Relaxed structures from a DFT study of Si at the coincidence interface of Rh(111) with TiN(001)

They can include metastable forms and reference structures, such as a clean host or a free molecule. Learned potentials proposed many of the starting structures, and made any amorphous part.

A periodic cell (N44Rh95SiTi44), relaxed in r2SCAN with the first 38 atoms held:
184
Lattice="-2.6874 9.3093 0 -10.7495 0 0 0.4083 1.3822 21.9983" pbc="T T T"
N -6.881 10.196 18.382
Ti -6.222 1.343 18.542
N -8.317 1.757 18.542
N -1.761 2.547 18.546
Ti -3.831 2.932 18.534
N -5.904 3.469 18.491
Ti -7.936 3.831 18.547
N -10.029 4.297 18.529
N -3.457 5.067 18.523
Ti -5.543 5.539 18.524
N -7.606 6.022 18.494
N -11.761 6.814 18.474
N -5.158 7.612 18.507
Ti -7.256 8.15 18.543
N -9.307 8.539 18.509
Ti -4.852 9.744 18.547
Ti -10.439 2.173 18.62
Ti -1.404 4.754 18.635
Ti -9.648 6.369 18.592
Ti -3.11 7.27 18.577
Ti -11.348 8.917 18.623
N -2.752 9.334 18.558
Rh -2.211 2.111 20.636
Rh -3.568 4.478 20.612
Rh -7.611 6.613 20.608
Rh -4.902 6.829 20.635
Rh -8.946 8.991 20.632
Rh -7.676 2.021 20.659
Rh -6.253 4.283 20.658
Rh -3.489 9.085 20.696
Rh -4.891 2.052 20.825
Rh -9.053 4.38 20.77
Rh -6.227 9.084 20.819
Rh -2.175 6.724 20.885
Rh -10.283 2.064 21.022
Rh -0.878 4.394 21.004
Rh -10.323 6.718 20.964
Rh -11.631 9.037 21.001
Rh -6.691 4.526 0.9
Rh -8.049 6.848 0.937
Rh -8.051 2.211 0.96
Rh -5.346 2.222 0.962
Rh -2.684 2.227 1.031
Rh -9.367 4.548 1.048
Rh -4.017 4.577 0.957
Rh -5.34 6.895 0.972
Rh -9.408 9.179 0.962
Rh -6.687 9.209 0.992
Rh -10.7 6.887 1.121
Rh -2.658 6.865 1.107
Rh -12.043 9.214 1.148
Rh -4.016 9.195 1.055
Rh -10.699 2.22 1.16
Rh -1.301 4.542 1.154
Rh -5.363 3.766 3.135
Rh -6.702 6.085 3.147
Rh -6.696 1.439 3.184
Rh -4.035 1.433 3.173
Rh -1.331 1.428 3.239
Rh -8.022 3.766 3.193
Rh -2.693 3.757 3.207
Rh -9.358 6.099 3.247
Rh -4.033 6.091 3.195
Rh -8.048 8.413 3.177
Rh -5.38 8.421 3.179
Rh -9.349 1.441 3.288
Rh -10.699 3.772 3.284
Rh -12.055 6.099 3.276
Rh -10.695 8.429 3.274
Rh -2.66 8.411 3.256
Rh -5.382 0.65 5.406
Rh -2.682 0.647 5.375
Rh -10.719 0.659 5.414
Rh -6.714 2.978 5.424
Rh -4.038 2.981 5.362
Rh -1.322 2.986 5.389
Rh -5.392 5.308 5.358
Rh -2.667 5.32 5.385
Rh -6.729 7.645 5.373
Rh -4.016 7.62 5.382
Rh -8.03 0.651 5.495
Rh -9.368 2.99 5.476
Rh -10.704 5.327 5.463
Rh -8.048 5.314 5.454
Rh -12.081 7.63 5.5
Rh -9.381 7.646 5.499
Rh -2.675 2.215 7.501
Rh -4.016 4.559 7.481
Rh -1.341 4.562 7.542
Si -2.664 6.837 7.508
Rh -5.383 6.868 7.497
Rh -3.991 9.135 7.526
Rh -6.718 9.194 7.545
Rh -10.739 2.202 7.575
Rh -5.375 2.199 7.577
Rh -6.715 4.516 7.611
Rh -12.092 9.183 7.643
Rh -8.016 2.217 7.734
Rh -9.37 4.552 7.72
Rh -10.718 6.89 7.704
Rh -8.048 6.856 7.701
Rh -9.373 9.191 7.782
Rh -3.998 6.092 9.61
Rh -3.975 1.443 9.693
Rh -1.329 1.421 9.744
Rh -5.301 3.764 9.73
Rh -2.674 3.758 9.715
Rh -1.414 6.08 9.72
Rh -5.356 8.407 9.694
Rh -9.472 1.428 9.81
Rh -10.816 3.737 9.759
Rh -6.633 6.051 9.796
Rh -2.722 8.366 9.765
Rh -10.836 8.447 10.05
Rh -7.951 8.363 10.012
Rh -6.656 1.409 10.073
Rh -8.067 3.754 10.084
Rh -9.452 6.101 10.091
Ti -1.732 2.642 12.003
Ti -3.431 5.092 11.967
Ti -5.11 7.586 12.025
Ti -4.13 0.847 12.075
Ti -8.365 1.76 12.118
Ti -5.869 3.426 12.101
Ti -10.071 4.268 12.108
Ti -7.606 5.977 12.126
Ti -11.796 6.837 12.104
Ti -2.742 9.457 12.063
N -6.268 1.333 12.186
N -7.968 3.858 12.205
N -9.675 6.372 12.201
N -7.25 8.09 12.168
Ti -9.33 8.536 12.164
N -11.377 8.919 12.177
N -10.42 2.193 12.314
N -3.803 3.004 12.304
N -1.379 4.717 12.329
N -5.504 5.536 12.268
N -3.077 7.236 12.282
N -4.782 9.791 12.279
N -6.867 10.2 14.243
Ti -6.266 1.331 14.293
N -8.34 1.741 14.274
Ti -10.423 2.172 14.332
N -1.737 2.589 14.309
Ti -3.796 3.007 14.284
N -5.891 3.434 14.264
Ti -7.976 3.859 14.31
N -10.052 4.285 14.29
Ti -1.383 4.719 14.308
N -3.446 5.122 14.307
Ti -5.514 5.546 14.289
N -7.604 5.973 14.262
Ti -9.689 6.383 14.302
N -11.76 6.823 14.274
Ti -3.086 7.248 14.291
N -5.158 7.662 14.262
Ti -7.232 8.087 14.285
N -9.318 8.513 14.261
Ti -11.404 8.927 14.311
N -2.715 9.361 14.28
Ti -4.777 9.773 14.284
N -6.266 1.327 16.413
Ti -8.344 1.737 16.41
Ti -1.739 2.583 16.444
N -3.816 3.005 16.434
Ti -5.896 3.452 16.384
N -7.973 3.862 16.432
Ti -10.049 4.278 16.438
Ti -3.442 5.11 16.442
N -5.525 5.546 16.431
Ti -7.611 6.004 16.388
N -9.681 6.403 16.434
Ti -11.759 6.82 16.43
Ti -5.155 7.638 16.398
N -7.238 8.091 16.414
Ti -9.319 8.529 16.378
N -11.395 8.94 16.449
Ti -2.72 9.355 16.431
N -4.792 9.768 16.437
Ti -6.865 10.189 16.359
N -10.415 2.161 16.48
N -1.373 4.693 16.478
N -3.085 7.232 16.455

A slab (N44Rh95SiTi44), relaxed in r2SCAN with the first 38 atoms held:
184
Lattice="-2.6874 9.3093 0 -10.7495 0 0 0 0 32.61" pbc="T T F"
N -4.193 0.887 12.735
N -5.904 3.469 12.844
N -7.606 6.022 12.847
N -11.761 6.814 12.827
N -0.064 0.025 12.911
Ti -2.164 0.435 12.9
Ti -6.222 1.343 12.895
N -8.317 1.757 12.895
N -1.761 2.547 12.899
Ti -3.831 2.932 12.887
Ti -7.936 3.831 12.899
N -10.029 4.297 12.882
N -3.457 5.067 12.876
Ti -5.543 5.539 12.877
Ti -9.648 6.369 12.945
Ti -3.11 7.27 12.93
N -5.158 7.612 12.86
Ti -7.256 8.15 12.896
N -9.307 8.539 12.862
Ti -10.439 2.173 12.973
Ti -1.404 4.754 12.988
Ti -11.348 8.917 12.976
Rh -7.676 2.021 15.012
Rh -2.211 2.111 14.989
Rh -6.253 4.283 15.011
Rh -3.568 4.478 14.965
Rh -7.611 6.613 14.961
Rh -4.902 6.829 14.988
Rh -8.946 8.991 14.985
Rh -3.489 9.085 15.049
Rh -9.053 4.38 15.123
Rh -4.891 2.052 15.178
Rh -2.175 6.724 15.238
Rh -6.227 9.084 15.172
Rh -10.323 6.718 15.317
Rh -10.283 2.064 15.375
Rh -11.627 4.394 15.357
Rh -11.631 9.037 15.354
N -2.106 0.466 6.51
N -6.268 1.318 6.505
N -10.417 2.161 6.524
N -3.818 3.008 6.506
N -7.977 3.856 6.516
N -1.376 4.698 6.519
N -5.529 5.545 6.509
N -9.686 6.393 6.515
N -3.086 7.236 6.518
N -7.241 8.084 6.501
N -11.396 8.932 6.517
Ti -0.032 0.046 6.689
Ti -4.186 0.891 6.657
Ti -8.344 1.738 6.686
Ti -1.737 2.585 6.685
Ti -5.9 3.433 6.671
Ti -10.052 4.276 6.686
Ti -3.448 5.12 6.681
Ti -7.612 5.971 6.677
Ti -11.761 6.815 6.679
Ti -5.159 7.658 6.674
Ti -9.324 8.508 6.676
N -4.187 0.892 8.623
N -5.896 3.43 8.644
N -5.164 7.662 8.65
N -0.032 0.045 8.668
Ti -2.11 0.463 8.67
Ti -6.264 1.319 8.665
N -8.343 1.737 8.664
Ti -10.416 2.161 8.694
N -1.741 2.583 8.665
Ti -3.819 3.006 8.666
Ti -7.976 3.856 8.678
N -10.052 4.276 8.664
Ti -1.374 4.699 8.682
N -3.451 5.123 8.662
Ti -5.529 5.547 8.669
N -7.609 5.969 8.653
Ti -9.687 6.393 8.678
N -11.76 6.815 8.655
Ti -3.084 7.235 8.68
Ti -7.241 8.087 8.661
N -9.321 8.508 8.651
Ti -11.398 8.932 8.684
Ti -4.185 0.886 10.699
Ti -5.901 3.45 10.719
Ti -7.619 5.996 10.734
Ti -5.155 7.638 10.73
Ti -9.326 8.521 10.732
Ti -0.033 0.042 10.761
N -2.106 0.458 10.8
N -6.27 1.323 10.791
Ti -8.345 1.738 10.752
N -10.417 2.158 10.836
Ti -1.737 2.578 10.754
N -3.818 3.003 10.791
N -7.976 3.858 10.809
Ti -10.054 4.28 10.769
N -1.373 4.693 10.83
Ti -3.437 5.101 10.754
N -5.529 5.545 10.794
N -9.684 6.399 10.814
Ti -11.759 6.814 10.769
N -3.085 7.234 10.817
N -7.243 8.088 10.789
N -11.397 8.936 10.827
Rh -6.308 1.256 17.308
Rh -3.594 1.291 17.347
Rh -7.641 3.589 17.319
Rh -4.937 3.613 17.327
Rh -6.279 5.91 17.259
Rh -3.609 5.965 17.314
Rh -7.637 8.236 17.299
Rh -4.933 8.284 17.338
Rh -0.929 1.276 17.407
Rh -2.28 3.616 17.376
Rh -8.958 5.928 17.388
Rh -8.95 1.285 17.49
Rh -10.298 3.605 17.501
Rh -11.651 5.929 17.502
Rh -13.007 8.255 17.451
Rh -10.294 8.27 17.463
Rh -4.937 0.493 19.525
Rh -6.277 2.828 19.529
Rh -3.606 2.831 19.539
Rh -7.61 5.153 19.53
Rh -4.942 5.16 19.503
Rh -6.283 7.475 19.505
Rh -10.325 0.498 19.599
Rh -7.606 0.5 19.602
Rh -2.269 0.503 19.56
Rh -8.949 2.831 19.616
Rh -0.93 2.83 19.592
Rh -10.299 5.157 19.619
Rh -2.277 5.159 19.582
Rh -11.656 7.484 19.618
Rh -8.948 7.477 19.571
Rh -3.618 7.489 19.56
Rh -4.955 2.056 21.738
Rh -4.947 6.685 21.727
Rh -2.262 2.049 21.765
Rh -10.299 2.067 21.764
Rh -7.616 2.053 21.787
Rh -11.658 4.38 21.785
Rh -8.954 4.385 21.789
Rh -6.281 4.373 21.768
Rh -3.606 4.373 21.761
Rh -10.307 6.711 21.794
Rh -7.614 6.701 21.763
Rh -2.26 6.707 21.781
Rh -11.657 9.043 21.793
Rh -8.96 9.035 21.776
Rh -6.287 9.027 21.756
Rh -3.601 9.03 21.773
Rh -3.593 1.263 23.948
Rh -2.259 3.605 23.945
Rh -6.277 5.929 23.946
Rh -3.609 5.934 23.943
Rh -4.947 8.264 23.946
Rh -8.974 1.284 23.965
Rh -6.268 1.275 23.959
Rh -0.921 1.271 23.953
Rh -10.316 3.602 23.954
Rh -7.617 3.595 23.975
Rh -4.934 3.598 23.958
Rh -11.662 5.932 23.961
Rh -8.959 5.929 23.962
Rh -7.628 8.249 23.951
Rh -13.002 8.26 23.953
Rh -10.311 8.266 23.965
Si -2.253 0.49 25.951
Rh -10.333 0.5 26.114
Rh -7.622 0.5 26.118
Rh -4.918 0.48 26.119
Rh -8.977 2.841 26.111
Rh -6.265 2.814 26.116
Rh -3.569 2.781 26.111
Rh -0.927 2.818 26.109
Rh -10.323 5.15 26.11
Rh -7.621 5.16 26.12
Rh -4.935 5.16 26.105
Rh -2.261 5.151 26.104
Rh -11.669 7.488 26.109
Rh -8.966 7.47 26.115
Rh -6.274 7.491 26.114
Rh -3.61 7.524 26.111

A slab (N44Rh95SiTi44), relaxed in r2SCAN with the first 38 atoms held:
184
Lattice="-2.6874 9.3093 0 -10.7495 0 0 0 0 32.61" pbc="T T F"
N -4.193 0.887 12.735
N -5.904 3.469 12.844
N -7.606 6.022 12.847
N -11.761 6.814 12.827
N -0.064 0.025 12.911
Ti -2.164 0.435 12.9
Ti -6.222 1.343 12.895
N -8.317 1.757 12.895
N -1.761 2.547 12.899
Ti -3.831 2.932 12.887
Ti -7.936 3.831 12.899
N -10.029 4.297 12.882
N -3.457 5.067 12.876
Ti -5.543 5.539 12.877
Ti -9.648 6.369 12.945
Ti -3.11 7.27 12.93
N -5.158 7.612 12.86
Ti -7.256 8.15 12.896
N -9.307 8.539 12.862
Ti -10.439 2.173 12.973
Ti -1.404 4.754 12.988
Ti -11.348 8.917 12.976
Rh -7.676 2.021 15.012
Rh -2.211 2.111 14.989
Rh -6.253 4.283 15.011
Rh -3.568 4.478 14.965
Rh -7.611 6.613 14.961
Rh -4.902 6.829 14.988
Rh -8.946 8.991 14.985
Rh -3.489 9.085 15.049
Rh -9.053 4.38 15.123
Rh -4.891 2.052 15.178
Rh -2.175 6.724 15.238
Rh -6.227 9.084 15.172
Rh -10.323 6.718 15.317
Rh -10.283 2.064 15.375
Rh -11.627 4.394 15.357
Rh -11.631 9.037 15.354
N -2.106 0.466 6.509
N -6.268 1.318 6.504
N -10.417 2.161 6.523
N -3.818 3.008 6.506
N -7.977 3.856 6.516
N -1.376 4.698 6.518
N -5.529 5.545 6.509
N -9.686 6.393 6.515
N -3.086 7.236 6.518
N -7.242 8.084 6.501
N -11.396 8.932 6.517
Ti -0.032 0.046 6.688
Ti -4.186 0.891 6.657
Ti -8.344 1.738 6.686
Ti -1.737 2.585 6.685
Ti -5.9 3.433 6.671
Ti -10.052 4.276 6.686
Ti -3.448 5.12 6.681
Ti -7.612 5.971 6.676
Ti -11.761 6.815 6.679
Ti -5.159 7.659 6.673
Ti -9.324 8.508 6.676
N -4.187 0.891 8.623
N -5.896 3.43 8.644
N -5.164 7.662 8.65
N -0.032 0.044 8.668
Ti -2.11 0.463 8.669
Ti -6.264 1.319 8.665
N -8.343 1.737 8.664
Ti -10.416 2.161 8.694
N -1.741 2.583 8.665
Ti -3.819 3.006 8.666
Ti -7.976 3.856 8.678
N -10.052 4.276 8.664
Ti -1.374 4.699 8.681
N -3.451 5.123 8.662
Ti -5.529 5.547 8.669
N -7.609 5.969 8.653
Ti -9.687 6.393 8.678
N -11.76 6.815 8.655
Ti -3.084 7.235 8.68
Ti -7.241 8.087 8.661
N -9.321 8.508 8.651
Ti -11.398 8.932 8.684
Ti -4.185 0.886 10.699
Ti -5.901 3.45 10.719
Ti -7.619 5.996 10.735
Ti -5.155 7.638 10.73
Ti -9.326 8.521 10.732
Ti -0.033 0.042 10.762
N -2.106 0.458 10.8
N -6.27 1.323 10.792
Ti -8.345 1.738 10.752
N -10.417 2.158 10.836
Ti -1.737 2.578 10.755
N -3.818 3.003 10.791
N -7.976 3.858 10.809
Ti -10.054 4.28 10.769
N -1.373 4.693 10.83
Ti -3.437 5.101 10.754
N -5.529 5.545 10.795
N -9.684 6.399 10.814
Ti -11.759 6.814 10.769
N -3.085 7.234 10.817
N -7.243 8.088 10.789
N -11.397 8.936 10.827
Rh -6.309 1.253 17.305
Rh -7.641 3.593 17.307
Rh -4.936 3.61 17.322
Rh -6.279 5.912 17.261
Rh -3.609 5.963 17.315
Rh -7.638 8.236 17.296
Rh -4.932 8.281 17.335
Rh -3.595 1.288 17.351
Rh -0.923 1.273 17.412
Rh -2.28 3.613 17.374
Rh -8.958 5.93 17.385
Rh -8.947 1.286 17.489
Rh -10.298 3.612 17.506
Rh -11.651 5.929 17.5
Rh -13.006 8.252 17.45
Rh -10.294 8.269 17.467
Rh -4.937 0.497 19.522
Rh -6.279 2.826 19.521
Rh -3.607 2.831 19.537
Rh -7.611 5.153 19.527
Rh -4.942 5.157 19.5
Rh -6.283 7.474 19.506
Rh -10.323 0.501 19.599
Rh -7.604 0.495 19.607
Rh -2.268 0.501 19.552
Rh -8.947 2.826 19.613
Rh -0.928 2.828 19.592
Rh -10.297 5.153 19.619
Rh -2.277 5.158 19.579
Rh -11.651 7.485 19.621
Rh -8.95 7.479 19.576
Rh -3.616 7.486 19.56
Rh -4.942 2.045 21.755
Rh -2.262 2.044 21.759
Rh -10.312 2.057 21.787
Rh -7.616 2.05 21.777
Rh -11.658 4.38 21.78
Rh -8.958 4.379 21.785
Rh -6.279 4.372 21.761
Rh -3.606 4.378 21.754
Rh -10.305 6.724 21.81
Rh -7.617 6.702 21.759
Rh -4.946 6.706 21.75
Rh -2.254 6.705 21.773
Rh -11.64 9.027 21.817
Rh -8.973 9.022 21.801
Rh -6.287 9.028 21.753
Rh -3.597 9.03 21.77
Rh -6.293 1.253 23.949
Rh -3.599 1.276 23.934
Rh -0.909 1.274 23.936
Rh -10.317 3.615 23.948
Rh -4.935 3.605 23.943
Rh -2.261 3.593 23.935
Rh -11.643 5.95 23.947
Rh -6.284 5.926 23.945
Rh -3.6 5.922 23.938
Rh -12.99 8.25 23.945
Rh -7.635 8.258 23.946
Rh -4.944 8.252 23.936
Rh -8.957 1.256 23.954
Rh -7.615 3.59 23.957
Rh -8.974 5.955 23.952
Si -10.307 8.261 24.007
Rh -10.318 0.5 26.097
Rh -7.623 0.466 26.064
Rh -4.931 0.497 26.103
Rh -2.251 0.49 26.083
Rh -8.971 2.829 26.093
Rh -6.275 2.82 26.101
Rh -3.599 2.818 26.092
Rh -0.907 2.827 26.087
Rh -7.625 5.14 26.097
Rh -10.313 5.154 26.102
Rh -4.936 5.157 26.098
Rh -2.25 5.152 26.087
Rh -11.631 7.499 26.054
Rh -8.99 7.499 26.059
Rh -6.283 7.474 26.096
Rh -3.598 7.477 26.09

A slab (N44Rh96SiTi44), relaxed in r2SCAN with the first 38 atoms held:
185
Lattice="-2.6874 9.3093 0 -10.7495 0 0 0 0 32.61" pbc="T T F"
N -4.193 0.887 12.735
N -5.904 3.469 12.844
N -7.606 6.022 12.847
N -11.761 6.814 12.827
N -0.064 0.025 12.911
Ti -2.164 0.435 12.9
Ti -6.222 1.343 12.895
N -8.317 1.757 12.895
N -1.761 2.547 12.899
Ti -3.831 2.932 12.887
Ti -7.936 3.831 12.899
N -10.029 4.297 12.882
N -3.457 5.067 12.876
Ti -5.543 5.539 12.877
Ti -9.648 6.369 12.945
Ti -3.11 7.27 12.93
N -5.158 7.612 12.86
Ti -7.256 8.15 12.896
N -9.307 8.539 12.862
Ti -10.439 2.173 12.973
Ti -1.404 4.754 12.988
Ti -11.348 8.917 12.976
Rh -7.676 2.021 15.012
Rh -2.211 2.111 14.989
Rh -6.253 4.283 15.011
Rh -3.568 4.478 14.965
Rh -7.611 6.613 14.961
Rh -4.902 6.829 14.988
Rh -8.946 8.991 14.985
Rh -3.489 9.085 15.049
Rh -9.053 4.38 15.123
Rh -4.891 2.052 15.178
Rh -2.175 6.724 15.238
Rh -6.227 9.084 15.172
Rh -10.323 6.718 15.317
Rh -10.283 2.064 15.375
Rh -11.627 4.394 15.357
Rh -11.631 9.037 15.354
Si -3.085 7.234 4.863
N -2.12 0.485 6.539
N -6.269 1.321 6.513
N -10.412 2.158 6.518
N -3.819 3.011 6.502
N -7.973 3.853 6.525
N -1.36 4.679 6.548
N -5.549 5.53 6.543
N -9.685 6.39 6.511
N -7.238 8.086 6.498
N -11.374 8.948 6.549
Ti -10.776 0.116 6.611
Ti -3.451 5.049 6.605
Ti -11.687 6.792 6.601
N -3.084 7.238 6.649
Ti -5.232 7.684 6.598
Ti -4.179 0.912 6.663
Ti -8.332 1.741 6.689
Ti -1.736 2.584 6.691
Ti -5.911 3.428 6.675
Ti -10.055 4.256 6.692
Ti -7.622 5.949 6.679
Ti -9.309 8.53 6.678
N -0.03 0.044 8.649
N -4.186 0.888 8.625
N -5.897 3.431 8.647
N -3.451 5.121 8.641
N -11.757 6.815 8.634
Ti -3.08 7.235 8.607
N -5.165 7.662 8.631
Ti -2.099 0.441 8.673
Ti -6.269 1.313 8.674
N -8.343 1.736 8.667
Ti -10.411 2.155 8.707
N -1.74 2.583 8.667
Ti -3.824 3.009 8.678
Ti -7.971 3.861 8.687
N -10.052 4.279 8.667
Ti -1.381 4.72 8.684
Ti -5.516 5.562 8.662
N -7.605 5.967 8.656
Ti -9.68 6.4 8.682
Ti -7.25 8.081 8.667
N -9.324 8.511 8.654
Ti -11.408 8.916 8.674
Ti -4.179 0.893 10.697
Ti -5.9 3.449 10.722
Ti -7.624 5.993 10.733
Ti -5.163 7.636 10.749
Ti -9.318 8.526 10.73
Ti -0.034 0.052 10.777
N -2.105 0.456 10.801
N -6.269 1.325 10.795
Ti -8.345 1.737 10.754
N -10.417 2.154 10.839
Ti -1.738 2.578 10.752
N -3.817 3.007 10.794
N -7.976 3.857 10.812
Ti -10.06 4.27 10.765
N -1.374 4.694 10.832
Ti -3.436 5.094 10.77
N -5.526 5.544 10.794
N -9.689 6.399 10.812
Ti -11.753 6.814 10.786
N -3.085 7.234 10.796
N -7.236 8.086 10.789
N -11.399 8.935 10.825
Rh -6.309 1.255 17.309
Rh -3.597 1.29 17.346
Rh -7.643 3.593 17.307
Rh -4.938 3.609 17.323
Rh -6.281 5.913 17.26
Rh -3.611 5.963 17.317
Rh -7.639 8.236 17.299
Rh -4.935 8.282 17.337
Rh -0.931 1.276 17.404
Rh -2.282 3.616 17.375
Rh -8.961 5.929 17.388
Rh -8.952 1.286 17.491
Rh -10.3 3.605 17.502
Rh -11.654 5.929 17.501
Rh -13.009 8.255 17.451
Rh -10.296 8.271 17.463
Rh -4.94 0.496 19.527
Rh -6.283 2.83 19.522
Rh -3.611 2.831 19.538
Rh -7.612 5.153 19.528
Rh -4.945 5.157 19.502
Rh -6.284 7.474 19.507
Rh -10.327 0.501 19.601
Rh -7.609 0.503 19.602
Rh -2.271 0.504 19.552
Rh -8.953 2.831 19.614
Rh -0.93 2.83 19.592
Rh -10.301 5.156 19.618
Rh -2.281 5.159 19.583
Rh -11.659 7.484 19.617
Rh -8.95 7.478 19.571
Rh -3.622 7.486 19.561
Rh -4.946 2.047 21.758
Rh -2.267 2.049 21.762
Rh -10.318 2.057 21.787
Rh -7.62 2.055 21.782
Rh -11.664 4.382 21.783
Rh -8.96 4.382 21.784
Rh -6.282 4.374 21.759
Rh -3.612 4.379 21.758
Rh -10.31 6.711 21.791
Rh -7.62 6.7 21.762
Rh -4.949 6.704 21.75
Rh -2.26 6.706 21.779
Rh -11.659 9.041 21.792
Rh -8.965 9.031 21.776
Rh -6.291 9.028 21.754
Rh -3.605 9.031 21.773
Rh -3.603 1.27 23.942
Rh -0.918 1.276 23.945
Rh -4.944 3.599 23.948
Rh -2.262 3.602 23.943
Rh -6.284 5.926 23.947
Rh -3.607 5.928 23.942
Rh -4.949 8.253 23.944
Rh -8.972 1.281 23.962
Rh -6.282 1.273 23.958
Rh -10.317 3.608 23.957
Rh -7.623 3.604 23.96
Rh -11.663 5.933 23.957
Rh -8.966 5.932 23.96
Rh -13.009 8.258 23.952
Rh -10.313 8.261 23.963
Rh -7.627 8.252 23.951
Rh -10.321 0.502 26.103
Rh -7.629 0.501 26.113
Rh -4.94 0.493 26.109
Rh -2.258 0.496 26.097
Rh -8.974 2.831 26.11
Rh -6.285 2.822 26.112
Rh -3.601 2.82 26.099
Rh -0.915 2.828 26.099
Rh -4.943 5.148 26.103
Rh -10.319 5.157 26.107
Rh -7.628 5.152 26.113
Rh -2.259 5.154 26.1
Rh -11.664 7.484 26.107
Rh -8.972 7.482 26.113
Rh -6.284 7.474 26.106
Rh -3.603 7.479 26.1
